Simulation summary

Within sX-LDA, PbSe [P6_3/mmc] (remark: doubtful: the gap is so narrow that the bands may be crossed or inverted) is found to have a computed electronic band gap of 0.03 eV. Measurements on PbSe (phase not stated) find a band gap of 0.27 eV (300 K, direct, at L point).
Within GGA-PBEsol, CsCl-type LaIn [Pm-3m] is found to have a polycrystalline Poisson's ratio ν (Hill average) of 0.325.
S substituting for N (site 1 of 2) in Sc2Hf3NbN6 [C2/m] (1 in 18) was studied in r2SCAN+SOC, where its density of states within about 0.4 eV of the Fermi energy equals 0.240 states/eV per atom.
Within HSE, Mg9CdAu6 [P-6] (near configuration) (remark: doubtful: it includes the strain energy of another functional's geometry) is found to have a pair binding energy (negative = bound) of 0.081 eV.